## CsAlTe₂ [C2/c, no. 15], Mg dopant on an Al site (Mg_Al)
r2SCAN+rVV10, against HSE06's band edges results
defect's acceptor level, above the valence-band top: 0.66 eV
defect's deepest level, from the nearer band edge: 0.66 eV